Formula	Case	Method	Q_Bader(Ir), q = -2 [e]
ferroelectric SBT	Ir at the Ta position	DFT-r2SCAN	1.59